compound; space group; case; theory; V/N [Å³ per atom]
Sc2W; I4/mmm; -; HSE06 hybrid DFT; 21.3
Zr3As; I-4; -; PET-OMat-S (machine-learned potential); 20.9
C16H4Br4N4; P-1; +3.6% biaxial strain in the (100) plane; PET-MAD-S 1.6+D3(BJ) (machine-learned potential); 14.2
In5Ti4Zn; #123; -; HSE06 hybrid DFT; 19.2